| crystal | space group | system | functional | ΔH$_{f}$ [eV per atom] | observed |
|---|---|---|---|---|---|
| rhombohedral NiFe$_{5}$O$_{8}$ | R-3m, #166 | - | r2SCAN meta-GGA | -1.62 | - |
| rhombohedral Na$_{2}$Cu$_{11}$Au$_{6}$ | R-3m, #166 | - | r2SCAN meta-GGA | -0.07 | - |
| Cu2AuAl | P4/nmm | - | r2SCAN meta-GGA | -0.23 | - |
| triclinic KNa$_{3}$FeO$_{5}$ | P-1, #2 | - | r2SCAN+U | -1.40 | - |
| monoclinic LaTiNbO$_{6}$ | C2, #5 | - | r2SCAN meta-GGA | -3.38 | - |
| trigonal K$_{2}$AgSbI$_{6}$ | P-3, #147 | - | r2SCAN+rVV10 | -0.85 | - |
| CoMnO4 | C2/c | - | r2SCAN+U | -1.27 | - |
| tetragonal CaCuF$_{4}$ | I4/mcm, #140 | - | r2SCAN meta-GGA | -3.06 | - |
| triclinic Re$_{3}$Te$_{4}$Cl | P-1, #2 | - | r2SCAN+rVV10 | -0.32 | - |
| rhombohedral K$_{3}$Au$_{3}$P$_{2}$ | R-3m, #166 | - | r2SCAN+rVV10 | -0.54 | - |
| orthorhombic KVMoF$_{6}$ | Pmmm, #47 | - | r2SCAN+U+rVV10 | -2.92 | - |
| orthorhombic La$_{2}$PtH$_{4}$O$_{2}$ | Cmce, #64 | - | r2SCAN meta-GGA | -1.80 | - |
| Ruddlesden–Popper Sr3V2O7 | I4/mmm | - | DFT (PBE) | -2.75 | - |
| trigonal SrBe$_{2}$As$_{2}$ | P-3m1, #164 | - | DFT (PBE) | -0.58 | - |
| monoclinic Ba(OH)F·H$_{2}$O | Pm, #6 | - | r2SCAN+rVV10 | -2.04 | - |
| triclinic Pt$_{2}$C$_{2}$O$_{2}$Cl$_{3}$ | P1, #1 | spin polarization neglected | r2SCAN+D4 | -0.63 | - |
| hexagonal ordered Cs$_{0.5}$Rb$_{0.5}$Te | P-6m2, #187 | - | r2SCAN meta-GGA | -1.04 | - |
| Hf2Ga | I4/mcm | - | r2SCAN meta-GGA | -0.47 | - |
| triclinic H$_{2}$PO$_{2}$Cl | P1, #1 | - | r2SCAN+D4 | -1.25 | - |
| orthorhombic RbPaN$_{2}$ | Imma, #74 | spin polarization neglected | r2SCAN meta-GGA | -1.18 | - |
| HfZrI4 | Pmn21 | - | r2SCAN+rVV10 | -0.95 | - |
| ScSbO4 | Cmmm | - | DFT (PBE) | -2.29 | - |
| RbCdBrCl2 | P4/mbm | - | DFT (PBEsol) | -1.41 | - |
| NaLaZn2Ge2 | P-3m1 | - | r2SCAN meta-GGA | -0.50 | - |
| monoclinic PbB$_{6}$O$_{10}$ | C2, #5 | - | r2SCAN meta-GGA | -2.39 | PbB6O10 (phase not stated): formation enthalpy -1003 kcal/mol (polycrystal, 298 K, solution calorimetry) |
| rhombohedral ordered Cs$_{0.5}$Li$_{0.5}$LuO$_{2}$ | R-3m, #166 | - | HSE06 hybrid DFT | -2.78 | - |
| tetragonal SmHgIn$_{6}$ | P4/mmm, #123 | - | r2SCAN meta-GGA | -0.25 | - |
| hexagonal Au$_{4}$In$_{3}$Sn$_{2}$ | P6$_{3}$/mmc, #194 | - | r2SCAN meta-GGA | -0.22 | - |
| orthorhombic CsZnGaS$_{3}$ | P222$_{1}$, #17 | - | r2SCAN meta-GGA | -1.07 | - |
| AgMnF3 | Cmcm | - | r2SCAN+U | -2.23 | - |
| monoclinic Rb$_{4}$Ni$_{3}$F$_{12}$ | P2/m, #10 | - | r2SCAN+U | -2.50 | - |
| monoclinic Cu$_{2}$PdF$_{6}$ | P2$_{1}$/c, #14 | - | r2SCAN meta-GGA | -1.67 | - |